Simulation summary

crystal	space group	case	functional	remark	result
bare (001) face of TiSi2 in the C54 structure (Strukturbericht notation)	-	reaction [C6H6N]* + HfCl4 → Cl* + [C6H6N]HfCl3 at a full inhibitor layer of aniline (bound by aniline → C6H6N* + H*; 4.5 per nm²), 1.57 nm² surface unit cell	rev-vdW-DF2//r2SCAN+rVV10	not checked against measurements; from a constrained structure, not a true saddle; the slab has a lower form	transition-state energy referenced to the reactants at infinite separation 1.30 eV; ETS − EIS, with the adsorbed state as initial state (IS) 1.61 eV
monoclinic ZrO2	P21/c	Pd on Zr's site, with the pure elements as reservoirs	hybrid DFT (HSE06)	a hybrid suits this metal reservoir poorly; not checked against measurements	formation energy at the VBM for charge state -4 24.90 eV
the gas-phase reaction GeEtCl3 → GeHCl3 + C2H4	-	-	CCSD(T)//PBE0-D3(BJ)	not checked against measurements	enthalpy of activation, ΔH‡, at T = 298 K for one step 366.9 kJ/mol
O-vacancy defect near the interface of an amorphous Al2O3 film on amorphous InGaZnO4	-	distance to interface 2 = 0.4 Å, in a-Al2O3, nearest neighbors 2 × Al, 2 × In	hybrid DFT (HSE06)	one site in one model; a metastable level; this method missed its lab check; includes rebonding	vertical transition level relative to the a-InGaZnO4 valence band maximum, q = 0 → +1 1.19 eV; lattice relaxation energy following the vertical 0 → +1 transition 1.30 eV; configuration-coordinate difference ΔQ between the +1 and 0 charge states 16.3 amu^½ Å
α-Al2O3	-	point defect F_O, charge state +1, free-carrier scattering neglected, defect concentration 1 × 10²⁰ cm⁻³, directionally averaged	r2SCAN + T-matrix and Boltzmann transport	this method missed its lab check on dopants that give free carriers; the defect's scattering is probably a little low	lattice thermal conductivity κL at room temperature for a boundary mean free path of 20 nm 12.4 W/mK; lattice thermal conductivity κL at room temperature for a boundary mean free path of 100 nm 20.9 W/mK; lattice thermal conductivity κL at room temperature for a boundary mean free path of 1000 nm 31.1 W/mK
Si(100)(2×1) with 0.5 ML NH2 and 0.5 ML H paired on each dimer, with NH2 confined to one side of the row	-	surface N atom (bonded to 2 H and Si, and to Si of the adsorbate; donating an H bond to N; level with the adsorbate-free surface's top heavy atom) beside intact adsorbed SiH2Cl2, adsorption density 0.85 nm⁻²	HSE06 ΔSCF on r2SCAN+rVV10 geometries	its lab check passed, but had no case like this; at best metastable, as a reacted form is lower	EB(N 1s) (adsorbate-free surface E_vac = 0, calibrated to one experimental line) 403.21 eV
amorphous gallium zinc oxide with an atomic Ga:Zn ratio of 2:1	-	O atom (of a hydroxyl; neighbours Ga at 1.85 Å (which has 4 O), Ga at 1.97 Å (4 O); H at 0.984 Å; 0.98 Å from the defect) at interstitial H (charge -1; as a hydroxyl; nearest metals Ga at 2.5 Å, Ga at 2.5 Å, Zn at 2.9 Å, Ga at 3.0 Å and Ga at 3.2 Å)	DFT (r2SCAN)	not checked against measurements; a learned potential made the glass; metals trap two of the electrons, and in HSE06 such forms are almost never as stable as charge +1; includes a lasting rearrangement of the glass; without the cell's charged background, about 0.2 eV higher per unit of positive charge; with the core hole its sign may differ	ΔEB(O 1s, initial state) with respect to the pristine-film O average 0.93 eV; initial-state contribution to the O 1s binding energy shift, referenced to the same atom with no defect present 0.62 eV
gaseous GaBr3(py)⁻	-	doublet, anion of: tribromo(pyridine)gallium	ωB97X-D3(BJ)	-	Ga Hirshfeld charge 0.37 e; Hirshfeld charge q(Br) per atom -0.30 e; Hirshfeld charge on the pyridine ligand -0.46 e; Hirshfeld spin population on the Ga atom 0.02; Hirshfeld spin population ρ_spin of each Br 0.00; Hirshfeld spin population on the pyridine ligand 0.97
antipolar orthorhombic Hf0.5Zr0.5O2 (space group Pbca) in which lanthanum and cerium substitute for 12.5% and 6.25% of the cations, respectively, and 3.12% of the oxygen sites are left empty to compensate	-	zero external stress, random alloy modelled by one Hf13Zr13La4Ce2O62 SQS	HSE06 on r2SCAN+rVV10 geometries	not checked against measurements; the polar phase is strongly distorted; the antipolar phase is strongly distorted	total energy relative to the ferroelectric orthorhombic phase (Pca21) 9.0 meV per formula unit
Ga/Ta co-substituted Pca2₁ ZrO2 (Ga on 12.5% of cation sites, Ta on 12.5% of cation sites)	-	zero stress, single Zr24Ga4Ta4O64 SQS, homogeneous polarization switching via the tetragonal phase	r2SCAN+rVV10	not checked against measurements; the reversed state isn't stable	barrier to the t-phase 4.1 meV per formula unit
the gas-phase reaction SeMe → Se + Me	-	-	a collision-limit estimate on CCSD(T)//PBE0-D3(BJ)	not checked against measurements	log10 of an upper bound on the high-pressure rate constant in s⁻¹ at 200 °C -12.2; log10 of an upper bound on the high-pressure rate constant in s⁻¹ at 300 °C -7.3; log10 of an upper bound on the high-pressure rate constant in s⁻¹ at 400 °C -3.8
amorphous In-Ga-Zn-O (In:Ga:Zn = 2:1:2)	-	Zn atom (neighbours O at 1.94, 1.99 and 2.05 Å; H at 1.59 Å; nearest metal Zn at 3.02 Å; 1.59 Å from the defect) at interstitial H (charge -1; as H on metal; nearest metals Zn at 1.6 Å, Zn at 1.7 Å, Ga at 2.8 Å, Zn at 3.3 Å and Ga at 3.3 Å)	HSE06 ΔSCF on r2SCAN geometries	not checked against measurements; a learned potential made the glass; usually not the lowest form at this charge; without the cell's charged background, about 0.2 eV higher per unit of positive charge	Zn 2p core-level binding energy shift relative to the Zn average in the defect-free film 0.15 eV
thiophene adsorbed on Ru(0001), with a quarter layer of O in hcp hollows (2×2)	-	non-dissociative adsorption, θ = 0.99 nm⁻²	r2SCAN+rVV10	partly dissociated, with a bond stretched by over 18%; a bond of the surface opens	shortest bond from adsorbate C to surface Ru 2.16 Å; shortest bond from adsorbate S to surface Ru 2.34 Å; shortest bond from adsorbate C to surface O 1.32 Å; largest adsorption-induced change in S-C bond length 0.331 Å; largest change in d(C–C) from the free to the adsorbed molecule 0.142 Å; largest adsorption-induced change in C-H bond length 0.023 Å
gaseous RuOBr⁻	-	quintet, anion of: bromooxoruthenium	r2SCAN-D4//ωB97X-D3(BJ)	-	E(triplet) − E(quintet) 0.47 eV
gas-phase ion-pair process e⁻ + SnF(OH)3 → SnF(OH)2⁺ + OH⁻ + e⁻	-	-	ωB97M-V//ωB97X-D3(BJ)	not checked against measurements	thermodynamic threshold (T = 0 K) 10.68 eV
α-cristobalite SiO2(101) with 4.9 single silanols per nm²	-	etch step (*O)3SiH + HF(g) + H2O(g) → (*O)2SiHF + *OH + H2O(g) (HF breaking the Si-O back bond, with H2O as the proton's relay), 1.63 nm² cell	r2SCAN+rVV10	not checked against measurements	combined adsorption energy E_ads of both molecules in the pre-reaction complex (negative if favourable) -1.36 eV; reaction energy from separated reactants to separated products -0.02 eV; overall reaction energy at the best site identified (reactants and products both separated) -0.51 eV; E(adsorbed products) − E(separated reactants) -0.55 eV
pristine (010) facet of Pnma NiSi (smallest lattice constant b)	-	surface Ni atom (bonded to 4 Si, and to Br of the adsorbate; 0.2 Å above the adsorbate-free surface's top heavy atom) beside intact adsorbed SiBr4, adsorption density 0.89 nm⁻²	r2SCAN ΔSCF on r2SCAN+rVV10 geometries	its lab check passed, but had no case like this; the thin slab distorts; the surface is metastable, as it has a lower form; its calibration, in a metal, may not carry over; at best metastable, as a reacted form is lower	Ni 2p3/2 BE (vs. EF, one-point calibration to experiment) 852.90 eV
orthorhombic HfO2	Pca21, orthorhombic	point defect Se_O, site 4a, local environment Hf: 3, O: 1, mean bond length at the site 2.21 Å	r2SCAN with HSE06 band edges	a further charge may be stable	max. stable charge state q 4 e; lower limit of the stable charge states 0.00 e
Σ53 (950)[001] symmetric tilt grain boundary in fcc Al	-	-	RPBE	not checked against measurements	work of separation, W_sep 1.36 J/m²
cubic PtAl	P213, cubic	freestanding 1.13 nm (111) film, 16 atomic layers thick, inequivalent surfaces, Pt termination on top, cleaved 0.87 Å above the next Al plane, current in the [10-1] direction at 300 K	PBEsol + non-self-consistent spin-orbit coupling on rescaled r2SCAN geometries	not checked against measurements	width-normalized ballistic conductance at ΔEF = -0.2 eV 3.12 G₀/nm; width-normalized ballistic conductance at ΔEF = -0.1 eV 2.82 G₀/nm; width-normalized ballistic conductance at ΔEF = +0.1 eV 3.58 G₀/nm; width-normalized ballistic conductance at ΔEF = +0.2 eV 3.20 G₀/nm
vacancy of S beside a vacancy of S across the layer in free-standing monolayer 2H-WS2	-	-	r2SCAN+rVV10	not checked against measurements	binding energy Eb (neutral pair from neutral constituents, positive means attraction) 0.22 eV
Si-O scission by HF with HOAc (aqueous, SiO2 modeled as the cluster Si(OH)3-OSiH3)	-	1 M pre-complexed etchant, +3 explicit H2O, associative route	ωB97M-V/SMD//B3LYP-D4	this method missed its lab check	gas-phase electronic contribution to the activation free energy at 25 °C -34.1 kJ/mol; continuum solvation term of the activation Gibbs energy ΔG‡ at 25 °C 10.1 kJ/mol; ΔZPVE term in ΔG‡ (25 °C) 12.4 kJ/mol; thermal enthalpy correction to ΔG‡ (excluding ZPE) at 25 °C -3.4 kJ/mol; −TΔ‡S (25 °C) 61.3 kJ/mol
NaLuPd6O8	Pm-3	r2SCAN structure	DFT (PBEsol)	it has a gap, or nearly one, in some functional, so may be no metal	⟨vF⟩ 2.12 ×10⁵ m/s
fragmentation pathway [MgBr(NH2)]⁺ → Mg(NH2) + [Br]⁺ (gas phase)	-	-	ωB97M-V//ωB97X-D3(BJ)	not checked against measurements	ΔE of dissociation at 0 K 7.04 eV